Simulation summary

ordered Ba0.75Sr0.25HfO3 in Amm2 (+1.2% biaxial strain in the (001) plane) was studied in DFT-PBEsol, where its longest O–neighbour distance in the first coordination sphere equals 2.109 Å and its perpendicular strain ε⊥ along the (001) normal equals -0.715 %.